First-principles data

We ran PBE0-D3(BJ)//ωB97X-D3(BJ) on gas-phase negative ion formation via e⁻ + NiFCl → NiCl⁻ + F (remark: not checked against measurements; a ground state's spin is unsure) and found that its thermodynamic energy threshold E_thr at 0 K is 3.24 eV. When the reaction Al(CH3)3(g) → Al(CH3)2* + CH3* (dissociative adsorption) at two bonded surface atoms (bare Si and bare Si) on otherwise H-terminated Si(110) (1.25 nm² surface cell) is calculated with r²SCAN+rVV10 (remark: not checked against measurements), the adsorption energy before reaction, E(adsorbed) − E(separated) is -0.81 eV and the reaction energy ΔE, separated reactants → product is -2.67 eV. When substitutional P on the N site (PN) in wurtzite AlN is calculated with r2SCAN (remark: this charge state isn't settled), the P site-projected magnetic moment inside the PAW augmentation sphere, defect charge +3 is 0.27 μ_B and the P site-projected magnetic moment inside the PAW augmentation sphere, defect charge +1 is 0.26 μ_B. We ran ωB97M-V without VV10//ωB97X-D3(BJ) on gaseous RhO(OH)2 (name: dihydroxooxorhodium) and found that its permanent electric dipole moment is 2.57 D. We ran RPBE//rev-vdW-DF2 on the reaction of surface-bound Si2H6 with one iodine adatom to yield SiH3SiH2 and HI, both adsorbed, on the Si-terminated (210) face of TiSi (b axis shortest, a axis longest) (remark: not checked against measurements; an adsorbate has partly split) and found that its ΔE_rxn (species adsorbed separately) is 0.72 eV. When P42/nmc tetragonal Hf0.5Zr0.5O2, Mg on 3.12% of cation sites, compensating O vacancies on 1.56% of O sites (coherent with the (001) plane of the polar phase at -2% biaxial strain, in its own most stable orientation, one SQS supercell (Zr16Hf15MgO63)) is calculated with LDA (remark: the same calculation in r2SCAN+rVV10 missed its lab check), the mean static relative permittivity at constant strain is 42.4, the static ε_r normal to the film (constant strain, C_4 axis along the film normal) is 19.8, the smallest eigenvalue of the static ε_r tensor at zero strain change is 19.8, the intermediate principal clamped static permittivity ε^S is 48.1 and the largest principal static dielectric constant at fixed strain is 59.4. We ran r²SCAN on r²SCAN+rVV10 geometries on a C atom (in C5MoO5; bonded to O and Mo, and to Cu of the surface; one of 2 alike) of the adsorbed product of the step Mo(CO)6 → Mo(CO)5* + CO* on clean (111) surface of copper (adsorbed at an areal density of 1.14/nm²) (remark: the product may have lower forms) and found that its ground-state Bader charge of C is 0.81 e, its Bader atomic charge q(C) in the core-hole final state, hole charge counted is 0.18 e and its adsorbate's uptake of Bader electrons in response to core ionisation (overstates the charge transfer) is 0.89. We ran scalar-relativistic MP2 on an isolated neutral Ti–Mn atom pair (unrestricted formalism, lowest electronic state obtained) (remark: unlike r2SCAN's) and found that its twice the total spin projection (2S_z) at 0.25 Å is 3. When Ta(HBr)(NH2)* on the N-terminated ε-TaN(10-11) surface is calculated with rev-vdW-DF2, the N–H bond length in the adsorbate is 1.02 Å. When NbNiAs (Pnma) (at the r2SCAN equilibrium geometry, lattice constants ordered b < a < c) is calculated with r²SCAN + Boltzmann transport with a constant mean free path (remark: not checked against measurements), the transverse ordinary magnetoresistance Δρ/ρ_0 (three-axis mean, B × mean free path = 100 T·nm) is 7.8 %, the transverse ordinary magnetoresistance Δρ/ρ_0 (three-axis mean, B × mean free path = 1000 T·nm) is 210 %, the longitudinal orbital MR ratio [ρ(B) − ρ(0)]/ρ(0) at Bℓ = 100 T nm, three-axis mean is 4.1 % and the longitudinal orbital MR ratio [ρ(B) − ρ(0)]/ρ(0) at Bℓ = 1000 T nm, three-axis mean is 44 %. We ran scalar-relativistic r²SCAN on an isolated pair of neutral K and Fe atoms (lowest electronic state found, spin-unrestricted) and found that its twice the total spin projection (2S_z) at 1.8 Å is 3, its twice the total spin projection (2S_z) at 2 Å is 3, its twice the total spin projection (2S_z) at 2.2 Å is 3 and its twice the total spin projection (2S_z) at 2.4 Å is 3. When the reaction Ru(EtCp)2 → C14H17Ru* + H* (by C-H scission; Ru(EtCp)2 = bis(ethylcyclopentadienyl)ruthenium) at a full inhibitor layer of acetic acid (bound by AcOH → C2H3O* + O* + ½ H2; 3.9 per nm²) on bare molybdenum(110) (in-plane cell area 1.54 nm², pressure of the gas 10 Pa) is calculated with transition-state theory on r²SCAN+rVV10 (remark: not checked against measurements; assumes that the H is carried off; with estimated vibrations), the log₁₀ of the net reaction rate per surface site (s⁻¹) at 150 °C, side reactions ignored is -6.8, the log₁₀ of the net reaction rate per surface site (s⁻¹) at 250 °C, side reactions ignored is -5.8 and the log₁₀ of the net reaction rate per surface site (s⁻¹) at 350 °C, side reactions ignored is -5.1. We ran ωB97M-V with measured sublimation enthalpies on the reaction IrCp(CO)2(g) + 5 O2(g) → Ir(s) + 5 CO2(g) + 2 CO(g) + 5/2 H2(g) (remark: this method missed its lab check) and found that its 298 K reaction enthalpy is -20.49 eV. When P42/nmc tetragonal ZrO2, Lu on 18.8% of cation sites, compensating O vacancies on 4.69% of O sites (no applied stress, one SQS realization with cell contents Zr26Lu6O61) is calculated with HSE06 on r²SCAN+rVV10 geometries (remark: the same calculation in r2SCAN+rVV10 missed its lab check; the polar phase is strongly distorted; nearer to cubic than to tetragonal), the energy relative to the polar o-phase (Pca2_1) is -56.9 meV per formula unit. When a Si dangling bond (backed by three Si, a centre of the Pb family) near the interface of Si(110)/SiO2 system (in the silicon, 1.0 Å away from interface 1) is calculated with HSE06 (remark: one site in one model; this method failed its lab check), the (0/-1) charge transition level above the VBM of amorphous SiO2 is 4.46 eV and the E_C − E_t (0/-1, a-SiO2) is 3.01 eV. We ran ωB97M-V//r²SCAN+rVV10 on the reaction O-H* + Si3H8 → O-SiH2(SiH3)* + SiH4 on amorphous Si2N2O surface terminated with 1.7 NH2, 3.4 OH and 3.4 NH groups per nm² (1.18 nm² supercell) (remark: r2SCAN+rVV10 missed its lab check on barriers; its edge-sharing tetrahedra may be unusually reactive; one patch of a glass that a learned potential made; the slab has a lower form) and found that its energy barrier with respect to the adsorbed state is 1.72 eV and its transition-state energy relative to the separated reactants is 1.03 eV. We ran LAK on r²SCAN geometries on an O atom (bonded to 3 In; 2.54 Å from the defect) at an O vacancy holding two H (charge +2; as one H on metal and a hydroxyl; the missing O was bonded to 4 In; nearest metals In at 2.1 Å, In at 2.5 Å, In at 2.8 Å, In at 2.9 Å and In at 3.5 Å) in am-In2O3 (remark: such values missed their lab check; a learned potential made the glass) and found that its nuclear quadrupole coupling constant C_Q of ¹⁷O is 3.61 MHz. We ran rev-vdW-DF2 on the reaction NH3* + O* → NH2* + OH* on Al/Ir-terminated IrAl(110) (remark: the saddle has no imaginary mode on a rigid slab) and found that its TS N···H distance (bond cleavage) is 1.71 Å, its H-O bond length in the transition state (forming bond) is 1.02 Å, its net Bader charge of the adsorbate at the transition state is -1.39 e and its ZPE correction to the forward barrier is -0.08 eV. We ran PBEsol ΔSCF on r²SCAN+rVV10 geometries on an O atom (bonded to Ru; one of 2 alike) of intact adsorbed RuO4 on Ru(0001) slab with H adatoms in threefold fcc sites at full monolayer coverage (adsorbed at an areal density of 0.99/nm²) (remark: not checked against measurements; at best metastable, as a reacted form is lower; a charge-transfer final state, so the main line may lie higher) and found that its O 1s core-level shift (CLS) from O bound to Ru in gas-phase RuO4 after conversion to the vacuum scale by adding the adsorbate-free surface's work function is -4.89 eV. When a C atom (bonded to 1 N at 1.57 Å and 3 Si at 1.93 to 1.96 Å; bonded to the added N; 1.3 Å into the 4H-SiC from the interface at the Si face (0001) of 4H-SiC) at a C dangling bond (backed by three C, a C on a Si site of the top layer) with N in place of the C (charge 0; 0.9 Å into the 4H-SiC from the interface at the Si face (0001) of 4H-SiC) in a stack of SiO2 on 4H-SiC(0001) and (000-1) (model 4) is calculated with r²SCAN ΔSCF on HSE06 geometries (remark: atoms' shifts narrowly missed their lab check; one small model of the interface), the ΔBE(C 1s) vs. the interior average of defect-free 4H-SiC is 1.35 eV. We ran ωB97M-V/SMD//B3LYP-D4 on TS2 (aqueous Si–O cleavage by HF2⁻, Si(OSiH3)2(OH)-OSiH3 cluster model of SiO2) (3 further explicit waters, etchant at 1 mol/L, associative path; at this point: H transfer) and found that its WBI of the Si–O bond to the leaving group is 0.44, its IAO charge on the central Si atom is 1.90 e and its charge of the departing O atom in the intrinsic atomic orbital basis is -0.91 e. When layered hexagonal (held flat) GaN with Zn on 16.7% of the cation sites and Si on 16.7% of the cation sites (stress-free, one quasi-random Ga32Zn8Si8N48 cell) is calculated with r²SCAN+rVV10 (remark: not checked against measurements), the total energy difference with respect to the wurtzite phase is 483.8 meV per formula unit. When the reaction O(surface) + 2 HBr(g) → 2 Br(surface) + H2O(g) on Br-substituted rutile TiO2(110) (initially bare, 2.6 O/nm² replaced, 2 Br per O) (1.15 nm² surface cell) is calculated with HSE06//r²SCAN+rVV10 (remark: not checked against measurements; a rebuilt layer, which a real surface needn't reach; sensitive to the slab's thickness), the integral reaction energy at this coverage, averaged from zero coverage is -0.62 eV and the mean reaction energy between 1.7 nm⁻² and this coverage is -0.13 eV. When the aqueous cleavage of the Hf-O bond of Hf(OH)3-OTi(OH)3 (a cluster model of doped or mixed HfO2) by acid hydrolysis with H3O⁺ (extra explicit H2O: 3, etchant: 1 mol/L, reaction type: hydrolysis) is calculated with ωB97M-V/SMD//B3LYP-D4 (remark: this method missed its lab check; the change with temperature is unreliable; the metal has fewer neighbors than in many solids, so may react far more easily than its film; the metal may hold too few waters; ωB97M-V's barriers on metals are below measured ones; forms with a further bridge, which can be much lower, were left out), the Gibbs free energy barrier at 80 °C (largest rise from the reactants or any preceding minimum) is 77.2 kJ mol⁻¹, the log10 of the per-bond transition state theory rate in s⁻¹ at 80 °C in 1 M etchant is 1.4, the Gibbs free energy barrier at 160 °C (largest rise from the reactants or any preceding minimum) is 79.8 kJ mol⁻¹ and the log10 of the per-bond transition state theory rate in s⁻¹ at 160 °C in 1 M etchant is 3.3.